| Formula | Space group | Method | Remark | Mixing enthalpy with respect to F$\bar{4}$3m CdAuSn and F$\bar{4}$3m CdAuIn [meV atom⁻¹] |
|---|---|---|---|---|
| Cd$_4$Au$_4$In$_3$Sn | P$\bar{4}$3m | DFT-r2SCAN | doubtful | -3.558 |
| Cd2Au2InSn | P-4m2 | PET-OMat-S (machine-learned potential) | - | 2.259 |